{"compound": "scheelite-type calcium tungstate", "method": "DFT-PBE", "unit-cell edge length a [angstrom]": 5.303, "c lattice constant [angstrom]": 11.515, "measured": "a = 5.24, c = 11.38 Å (scheelite)"}
{"compound": "LiInS2", "space_group": "Pna21", "method": "HSEsol", "formation energy [eV per atom]": -1.07}